Calculated properties

## elemental ruthenium (Ru) in P63/mmc, W-O pair (W on Ru's site and interstitial O), supercell of 96 sites, pair distance 3.14 Å, 2 shared host neighbours, O with 4 neighbouring Ru
r2SCAN results
shortest O-Ru interatomic distance: 1.88 Å